r2SCAN predicts that V(O)^{0} (next to 4 Ga) in rhombohedral Ga4MgO8Zn in R3m (28-atom supercell, referenced to the pure elements) has a defect formation energy of 5.48 eV.